Calculated properties

When orthorhombic Cu3Si [Pmmm] is calculated with r2SCAN, the phonon-limited resistivity at 300 K is 7.3 μΩ cm. Experimentally, Cu3Si (phase not stated) has a resistivity of 53 μΩ cm (film, 293 K).
We ran PBEsol on rhombohedral La2SnSe [R-3m] (remark: doubtful) and found that its phonon-limited resistivity at 300 K is 75.6 μΩ cm.
When Rh2ZnGe [Fm-3m] is calculated with PBEsol, the phonon-limited resistivity at 300 K is 13.0 μΩ cm.
When IrAg3 [Cmmm] (on the lattice of IrRh3) is calculated with PBEsol, the phonon-limited resistivity at 300 K is 5.6 μΩ cm.